First-principles data

PET-MAD-S 1.6 (machine-learned potential) run on rhombohedral SnPb3Se2Te2 (R3m, No. 160) finished: average volume per atom = 32 Å^3/atom
PBEsol run on trigonal Al2Ga2As3Sb (P3m1, No. 156) finished: average volume per atom = 24 Å^3/atom